formula	symmetry	theory	remark	magnetic moment [Bohr magnetons per atom]
CrAl	Pm-3m	HSE06	not the ground state	1.5